1. La2Ni2Ga (space group #65): r²SCAN reflectance at 450 nm 54 %, reflectance at 550 nm 59 %, reflectance at 633 nm 58 %, reflectance at 650 nm 57 %
2. Sr2GaSnN (space group #11): r2SCAN+rVV10 calculated band gap including spin-orbit coupling 0.00 eV
3. C16H22La2O14P4 (space group #2): r2SCAN+rVV10 formation energy per atom -1.04 eV atom⁻¹
4. Y2CoGe4 (space group Amm2): r²SCAN reflectance at 450 nm 49 %, reflectance at 550 nm 48 %, reflectance at 633 nm 48 %, reflectance at 650 nm 47 %